First-principles data

r2SCAN gives Y<sub>2</sub>MnIr<sub>2</sub> (space group Immm) a total DOS at the Fermi energy calculated with SOC of 0.59 per eV per atom and an atomisation energy per atom including spin-orbit effects of 5.62 eV/atom. r2SCAN gives Fe<sub>2</sub>Ni<sub>2</sub>Ir (space group C2/m) a total DOS at the Fermi energy calculated with SOC of 0.59 per eV per atom and an atomisation energy per atom including spin-orbit effects of 5.03 eV/atom. r2SCAN predicts that USbS (space group P4/nmm) has a total DOS at the Fermi energy calculated with SOC of 0.51 per eV per atom. r2SCAN predicts that Sc<sub>3</sub>PtC (space group Pm-3m) has a total DOS at the Fermi energy calculated with SOC of 0.76 per eV per atom and an atomisation energy per atom including spin-orbit effects of 5.77 eV/atom. r2SCAN predicts that Hf<sub>3</sub>Ni<sub>2</sub>Zn<sub>9</sub> (space group Immm) has a total DOS at the Fermi energy calculated with SOC of 0.40 per eV per atom and an atomisation energy per atom including spin-orbit effects of 3.15 eV/atom. r²SCAN+rVV10 predicts that PbLu<sub>2</sub>Br<sub>2</sub> (space group R-3m) has a total DOS at the Fermi energy calculated with SOC of 0.09 per eV per atom. r2SCAN gives Pd<sub>8</sub>Ge<sub>2</sub>Bi (space group C2/m) a total DOS at the Fermi energy calculated with SOC of 0.39 per eV per atom. r2SCAN gives Mn<sub>4</sub>AlSnC<sub>2</sub> (space group P-6m2) a total DOS at the Fermi energy calculated with SOC of 0.51 per eV per atom. r2SCAN gives La2RhAu2 (space group C2/m) a total DOS at the Fermi energy calculated with SOC of 0.61 per eV per atom. r2SCAN gives Sr<sub>2</sub>Ag<sub>3</sub>AuGa<sub>4</sub> (space group P-4m2) a total DOS at the Fermi energy calculated with SOC of 0.43 per eV per atom. r2SCAN gives WMo<sub>14</sub>Cr (space group P4/mmm) a total DOS at the Fermi energy calculated with SOC of 0.50 per eV per atom. r²SCAN+rVV10 gives LaAlBi<sub>2</sub> (space group P6/mmm) a total DOS at the Fermi energy calculated with SOC of 0.28 per eV per atom.